Computed values

RPBE//r2SCAN+rVV10 gives the etch step (*O)2SiF2 + HCOOH(g) → (*O)SiF2(OCHO) + *OH (HCOOH breaking the Si-O back bond; once the site has reacted with 1 HF) on (101)-oriented α-cristobalite SiO₂ with 4.9 single surface silanol groups per square nanometer (1.63 nm² surface cell) (remark: r2SCAN+rVV10 missed its lab check on barriers; a higher saddle may lie on the way) an activation barrier relative to the adsorbed reactants of 1.11 eV, a transition-state energy relative to the separated reactants of 0.88 eV, a reverse barrier of 0.10 eV and an overall energy barrier (largest rise from any state to a later one) of 1.22 eV. detailed balance with unit sticking on optB88-vdW//rev-vdW-DF2 predicts that TiBr₄/γ-TiAl(110) (Al-terminated) (remark: the same calculation in rev-vdW-DF2 missed its lab check on binding energies) has a log10 k_des(200 °C) in s⁻¹ of -7.6, a log10 k_des(300 °C) in s⁻¹ of -3.3 and a log10 k_des(400 °C) in s⁻¹ of -0.3. ωB97M-V//ωB97X-D3(BJ) predicts that gaseous HfCpMe⁻ (anion of: (cyclopentadienyl)(methyl)hafnium) has a ground state multiplicity M of 2. a mean-field microkinetic model on RPBE//rev-vdW-DF2 (worse than guessing on published processes) predicts that the thermal ALD cycle WCl₆ → purge → SiH₄ → purge → H₂ → purge for WSi₂ on Si-terminated WSi₂(112) of the tetragonal phase (doses: 10 Pa for 2 s then 100 Pa for 10 s then 100 Pa for 10 s, with 5 s purges) (remark: this model missed its lab check; some by-products' volatility is assumed; saturation is unsure, as dense layers rebuild the surface; etching; that may be false, as this functional puts deposition too far uphill; etching may be this functional's error) has a net Si gain per ALD cycle at a substrate temperature of 400 °C of -4.2 atoms/nm² and a net W gain per ALD cycle at a substrate temperature of 400 °C of -2.1 atoms/nm². r²SCAN predicts that an In atom (bonded to 5 O; to 6 O without the defect; 3.95 Å from the defect) at an O vacancy (charge 0; the missing O was bonded to 2 In and 1 Ga; nearest metals Ga at 1.1 Å, In at 2.0 Å, In at 3.0 Å, Zn at 3.2 Å and In at 3.6 Å) in non-crystalline InGaZnO₄ formed by cooling at 270 kelvin per picosecond (remark: not checked against measurements; a learned potential made the glass; includes a lasting rearrangement of the glass; with the core hole its sign may differ) has an initial-state In 1s core-level binding energy shift relative to the In average in the defect-free film of 0.22 eV and an initial-state indium 1s core-electron binding energy minus that of the same atom without the defect of 0.03 eV. B2GP-PLYP-D3(BJ)//ωB97X-D3(BJ) predicts that the gas-phase dissociative electron attachment e⁻ + TiFCl → TiF⁻ + Cl (remark: not checked against measurements) has a thermodynamic threshold energy at 0 K of 4.08 eV. ωB97M-V//ωB97X-D3(BJ) gives the gas-phase dissociation Mo(C4H6)(CO)4⁺ → Mo(CO)4 + 1,3-C4H6⁺ (ligand: butadiene) (remark: not checked against measurements; far from the other functionals) a D(0 K) of 3.72 eV. scalar-relativistic PBE0 gives a pair of neutral He and Na atoms in vacuum (lowest state found, E(AB) − E(A) − E(B)) (remark: not checked against measurements) a two-body interaction energy at 1.2 Å separation of 4.340 eV, a two-body interaction energy at 1.3 Å separation of 2.861 eV, a two-body interaction energy at 1.4 Å separation of 1.917 eV, a two-body interaction energy at 1.5 Å separation of 1.315 eV, a two-body interaction energy at 1.6 Å separation of 0.928 eV and a two-body interaction energy at 1.8 Å separation of 0.512 eV.